{"formula": "Ni2V", "sg": "Cmcm", "xc": "r²SCAN+SOC", "density of states within about 0.4 eV of the Fermi level [states/eV per atom]": 0.791, "largest spin moment on one atom [μB]": 0.512, "largest orbital moment on one atom, in size [μB]": 0.002}
{"formula": "L12 Fe3Pt", "sg": "Pm-3m", "case": "biaxial ε∥ = +1.5%, (111) plane", "xc": "HSE06", "density of states within about 0.2 eV of the Fermi level [states/eV per atom]": 0.254, "spin polarisation near the Fermi level [%]": -34.56, "largest spin moment on one atom [μB]": 3.274, "experiment": "unstrained Fe3Pt (Cu3Au type, Pm-3m): ordered moment = 2.7 μB (for Fe, 4.2 K, atomically ordered)"}
{"formula": "Cs2PbClBr5", "sg": "I4mm", "xc": "r2SCAN", "lattice constant a [Å]": 7.753, "lattice constant c [Å]": 11.06, "density [g/cm³]": 4.537, "mean distance to the nearest neighbour [Å]": 2.943, "mean distance from Br to its nearest neighbour [Å]": 2.718}
{"formula": "Ba4MgSe5", "sg": "R-3m", "xc": "HSE06", "density [g/cm³]": 4.888, "mean distance to the nearest neighbour [Å]": 3.178, "lattice constant a [Å]": 4.531, "lattice constant c [Å]": 55.51, "mean distance from the Ba site to its 6 nearest neighbours [Å]": 3.275}
{"formula": "ordered Ba0.25Sr0.75O", "sg": "Pm-3m", "xc": "LDA+SOC", "remark": "without LO-TO splitting", "highest zone-center phonon [cm⁻¹]": 302}
{"formula": "Ca2Au3Ga", "sg": "Pmm2", "case": "on the lattice of Ba2Au3Ga", "xc": "PET-OMat-S (machine-learned potential)", "lowest optical phonon at the zone centre (negative if imaginary) [cm⁻¹]": 18.65}
{"formula": "AgNSr6", "sg": "C2/m", "xc": "PET-MAD-S 1.6 (machine-learned potential)", "bulk modulus [GPa]": 17}
{"formula": "Cs2ThBr5I", "sg": "I4mm", "case": "+1.6% uniaxial strain along [100]", "xc": "HSE06", "remark": "without LO-TO splitting", "highest zone-center phonon [cm⁻¹]": 186}
{"formula": "AlAuBaGa2", "sg": "I-4m2", "xc": "MS2", "density of states within about 0.2 eV of the Fermi level [states/eV per atom]": 0.430}
{"formula": "BrLi10N3", "sg": "P-6m2", "xc": "PBEsol", "remark": "without LO-TO splitting", "highest zone-center phonon [cm⁻¹]": 707}
{"formula": "CrB-type vanadium monoboride", "case": "uniaxial strain ε = -0.8% along [010]", "xc": "HSE06", "remark": "without LO-TO splitting", "highest zone-center phonon [cm⁻¹]": 791}
{"formula": "CSi3", "sg": "C2/m", "xc": "HSE06", "volume [Å³ per atom]": 14.9}